First-principles data

Stillinger-Weber (force field) run on Hg₆SeSTe₄ (C222) finished: bulk modulus B = 47 GPa